Simulation summary

r2SCAN gives a metal with a share of the trapped electrons at interstitial H (charge -1; with two electrons trapped on metals) in InGaZnO4 (amorphous, low density, 4.75 g/cm³) (remark: such values missed their lab check; a learned potential made the glass; some sites may ionize in a larger cell; most sites include a lasting rearrangement of the glass; most sites are probably less stable than at charge +1) a magnitude of the ⁷¹Ga quadrupole coupling constant C_Q, averaged over 5 sites where the metal is Ga of 21.2 MHz, a smallest absolute ⁷¹Ga NQCC (C_Q) across 5 sites where that atom is Ga of 17.3 MHz, an upper end of the range of unsigned ⁷¹Ga quadrupole couplings C_Q at 5 such gallium sites of 24.7 MHz and a 1σ spread in the absolute ⁷¹Ga quadrupole coupling constant C_Q across 5 sites where the atom is Ga of 3.2 MHz.

LAK on r2SCAN geometries predicts that the nearest metal to an H on metal at an O vacancy holding one H (charge +1) in In-Ga-Zn oxide (amorphous, 1:1:2 metal atomic ratio) (remark: such values missed their lab check; a learned potential made the glass; some sites include a lasting rearrangement of the glass) has an upper end of the range of unsigned ⁷¹Ga quadrupole couplings C_Q at 5 such gallium sites of 18.1 MHz and a 1σ spread in the absolute ⁷¹Ga quadrupole coupling constant C_Q across 5 sites where the atom is Ga of 2.4 MHz.

LAK on r2SCAN geometries predicts that the nearest metal to an H on metal at an O vacancy holding one H (charge +1) in non-crystalline Ga-Zn oxide of metal composition Ga:Zn = 5:1 (remark: such values missed their lab check; a learned potential made the glass; some sites include a lasting rearrangement of the glass) has a magnitude of the ⁷¹Ga quadrupole coupling constant C_Q, averaged over 6 sites where the metal is Ga of 20.6 MHz, a smallest absolute ⁷¹Ga NQCC (C_Q) across 6 sites where that atom is Ga of 12.8 MHz, an upper end of the range of unsigned ⁷¹Ga quadrupole couplings C_Q at 6 such gallium sites of 27.5 MHz and a 1σ spread in the absolute ⁷¹Ga quadrupole coupling constant C_Q across 6 sites where the atom is Ga of 5.6 MHz.

HSE06 on r2SCAN geometries gives a metal with a share of the trapped electrons at an O vacancy (charge 0) in In-Ga-Zn oxide (amorphous, 1:3:2 metal atomic ratio) (remark: such values missed their lab check; a learned potential made the glass) an upper end of the range of unsigned ⁷¹Ga quadrupole couplings C_Q at 23 such gallium sites of 29.9 MHz and a 1σ spread in the absolute ⁷¹Ga quadrupole coupling constant C_Q across 23 sites where the atom is Ga of 6.7 MHz.

LAK on r2SCAN geometries predicts that the metal atom (of those within 4 Å) whose 1s level changes most at an O vacancy (charge +2) in In-Ga-Zn oxide (amorphous, 1:2:1 metal atomic ratio) (remark: such values missed their lab check; a learned potential made the glass; some sites include a lasting rearrangement of the glass) has an upper end of the range of unsigned ⁷¹Ga quadrupole couplings C_Q at 7 such gallium sites of 51.6 MHz and a 1σ spread in the absolute ⁷¹Ga quadrupole coupling constant C_Q across 7 sites where the atom is Ga of 15.4 MHz.

LAK on r2SCAN geometries gives the nearest metal to an H on metal at an O vacancy holding one H (charge +1) in In-Ga-Zn oxide (amorphous, 3:1:1 metal atomic ratio) (remark: such values missed their lab check; a learned potential made the glass) a magnitude of the ⁷¹Ga quadrupole coupling constant C_Q, averaged over 4 sites where the metal is Ga of 11.0 MHz, a smallest absolute ⁷¹Ga NQCC (C_Q) across 4 sites where that atom is Ga of 6.8 MHz, an upper end of the range of unsigned ⁷¹Ga quadrupole couplings C_Q at 4 such gallium sites of 13.7 MHz and a 1σ spread in the absolute ⁷¹Ga quadrupole coupling constant C_Q across 4 sites where the atom is Ga of 3.1 MHz.

HSE06 on r2SCAN geometries gives the nearest metal to an H on metal at an O vacancy holding one H (charge -1; with two electrons trapped on metals) in amorphous In-Ga oxide (In:Ga = 1:2) (remark: such values missed their lab check; a learned potential made the glass; some sites may ionize in a larger cell; most sites are probably less stable than at charge +1) a magnitude of the ⁷¹Ga quadrupole coupling constant C_Q, averaged over 4 sites where the metal is Ga of 24.1 MHz, a smallest absolute ⁷¹Ga NQCC (C_Q) across 4 sites where that atom is Ga of 14.3 MHz, an upper end of the range of unsigned ⁷¹Ga quadrupole couplings C_Q at 4 such gallium sites of 36.8 MHz and a 1σ spread in the absolute ⁷¹Ga quadrupole coupling constant C_Q across 4 sites where the atom is Ga of 9.5 MHz.

r2SCAN gives the metal atom (of those within 4 Å) whose 1s level changes most at interstitial H (charge +1) in non-crystalline Ga-Zn oxide of metal composition Ga:Zn = 1:2 (remark: such values missed their lab check; a learned potential made the glass; most sites include a lasting rearrangement of the glass) a magnitude of the ⁷¹Ga quadrupole coupling constant C_Q, averaged over 5 sites where the metal is Ga of 14.0 MHz, a smallest absolute ⁷¹Ga NQCC (C_Q) across 5 sites where that atom is Ga of 9.1 MHz, an upper end of the range of unsigned ⁷¹Ga quadrupole couplings C_Q at 5 such gallium sites of 21.6 MHz and a 1σ spread in the absolute ⁷¹Ga quadrupole coupling constant C_Q across 5 sites where the atom is Ga of 5.6 MHz.

HSE06 on r2SCAN geometries predicts that the nearest metal to an H on metal at an O vacancy holding two H (charge 0) in non-crystalline In-Ga oxide of metal composition In:Ga = 1:1 (remark: such values missed their lab check; a learned potential made the glass; some sites include a lasting rearrangement of the glass) has a magnitude of the ⁷¹Ga quadrupole coupling constant C_Q, averaged over 6 sites where the metal is Ga of 20.6 MHz, a smallest absolute ⁷¹Ga NQCC (C_Q) across 6 sites where that atom is Ga of 12.7 MHz, an upper end of the range of unsigned ⁷¹Ga quadrupole couplings C_Q at 6 such gallium sites of 31.9 MHz and a 1σ spread in the absolute ⁷¹Ga quadrupole coupling constant C_Q across 6 sites where the atom is Ga of 6.6 MHz.

LAK on r2SCAN geometries gives the nearest metal to an H on metal at an O vacancy holding one H (charge +1) in In-Ga-Zn oxide (amorphous, 4:2:3 metal atomic ratio) (remark: such values missed their lab check; a learned potential made the glass; some sites include a lasting rearrangement of the glass) an upper end of the range of unsigned ⁷¹Ga quadrupole couplings C_Q at 7 such gallium sites of 27.1 MHz and a 1σ spread in the absolute ⁷¹Ga quadrupole coupling constant C_Q across 7 sites where the atom is Ga of 6.4 MHz.

HSE06 on r2SCAN geometries predicts that a metal with a share of the trapped electrons at an O vacancy holding one H (charge -1; with two electrons trapped on metals) in amorphous Ga2O3 (remark: such values missed their lab check; a learned potential made the glass; some sites include a lasting rearrangement of the glass; most sites are probably less stable than at charge +1) has a magnitude of the ⁷¹Ga quadrupole coupling constant C_Q, averaged over 22 sites where the metal is Ga of 26.9 MHz, a smallest absolute ⁷¹Ga NQCC (C_Q) across 22 sites where that atom is Ga of 16.4 MHz, an upper end of the range of unsigned ⁷¹Ga quadrupole couplings C_Q at 22 such gallium sites of 40.7 MHz and a 1σ spread in the absolute ⁷¹Ga quadrupole coupling constant C_Q across 22 sites where the atom is Ga of 6.1 MHz.

HSE06 on r2SCAN geometries gives the metal atom (of those within 4 Å) whose 1s level changes most at interstitial H (charge +1) in amorphous In-Ga oxide (In:Ga = 3:1) (remark: such values missed their lab check; a learned potential made the glass; some sites aren't minima in HSE06; some sites include a lasting rearrangement of the glass) a magnitude of the ⁷¹Ga quadrupole coupling constant C_Q, averaged over 4 sites where the metal is Ga of 17.5 MHz, a smallest absolute ⁷¹Ga NQCC (C_Q) across 4 sites where that atom is Ga of 13.2 MHz, an upper end of the range of unsigned ⁷¹Ga quadrupole couplings C_Q at 4 such gallium sites of 21.1 MHz and a 1σ spread in the absolute ⁷¹Ga quadrupole coupling constant C_Q across 4 sites where the atom is Ga of 4.0 MHz.

r2SCAN gives the metal atom (of those within 4 Å) whose 1s level changes most at an O vacancy (charge +2) in In-Ga-Zn oxide (amorphous, 2:3:1 metal atomic ratio) (remark: such values missed their lab check; a learned potential made the glass; some sites include a lasting rearrangement of the glass) a magnitude of the ⁷¹Ga quadrupole coupling constant C_Q, averaged over 6 sites where the metal is Ga of 19.7 MHz, a smallest absolute ⁷¹Ga NQCC (C_Q) across 6 sites where that atom is Ga of 6.1 MHz, an upper end of the range of unsigned ⁷¹Ga quadrupole couplings C_Q at 6 such gallium sites of 28.5 MHz and a 1σ spread in the absolute ⁷¹Ga quadrupole coupling constant C_Q across 6 sites where the atom is Ga of 8.1 MHz.

HSE06 on r2SCAN geometries gives the metal atom (of those within 4 Å) whose 1s level changes most at interstitial H (charge +1) in amorphous In-Ga-Zn oxide (In:Ga:Zn = 2:1:1) (remark: such values missed their lab check; a learned potential made the glass) a magnitude of the ⁷¹Ga quadrupole coupling constant C_Q, averaged over 4 sites where the metal is Ga of 21.6 MHz, a smallest absolute ⁷¹Ga NQCC (C_Q) across 4 sites where that atom is Ga of 16.7 MHz, an upper end of the range of unsigned ⁷¹Ga quadrupole couplings C_Q at 4 such gallium sites of 26.1 MHz and a 1σ spread in the absolute ⁷¹Ga quadrupole coupling constant C_Q across 4 sites where the atom is Ga of 3.9 MHz.

r2SCAN gives the nearest metal to an H on metal at an O vacancy holding one H (charge +1) in In-Ga-Zn oxide (amorphous, 1:3:6 metal atomic ratio) (remark: such values missed their lab check; a learned potential made the glass; some sites include a lasting rearrangement of the glass) a magnitude of the ⁷¹Ga quadrupole coupling constant C_Q, averaged over 8 sites where the metal is Ga of 17.1 MHz, a smallest absolute ⁷¹Ga NQCC (C_Q) across 8 sites where that atom is Ga of 7.7 MHz, an upper end of the range of unsigned ⁷¹Ga quadrupole couplings C_Q at 8 such gallium sites of 28.3 MHz and a 1σ spread in the absolute ⁷¹Ga quadrupole coupling constant C_Q across 8 sites where the atom is Ga of 8.1 MHz.

r2SCAN predicts that a metal with a share of the trapped electrons at interstitial H (charge -1; with two electrons trapped on metals) in non-crystalline In-Ga oxide of metal composition In:Ga = 1:5 (remark: such values missed their lab check; a learned potential made the glass; some sites include a lasting rearrangement of the glass; most sites are probably less stable than at charge +1) has a magnitude of the ⁷¹Ga quadrupole coupling constant C_Q, averaged over 5 sites where the metal is Ga of 24.2 MHz, a smallest absolute ⁷¹Ga NQCC (C_Q) across 5 sites where that atom is Ga of 18.7 MHz, an upper end of the range of unsigned ⁷¹Ga quadrupole couplings C_Q at 5 such gallium sites of 32.6 MHz and a 1σ spread in the absolute ⁷¹Ga quadrupole coupling constant C_Q across 5 sites where the atom is Ga of 5.1 MHz.